DFT results

- Bi2Se2Te, sheet, +1.6% equibiaxial in-plane strain: DFT-LDA softest optical mode frequency at q = 0 (negative if unstable) 44.10 1/cm
- YAlO3 in Imma: MACE-MPA-0 (machine-learned potential) softest optical mode frequency at q = 0 (negative if unstable) 91.13 1/cm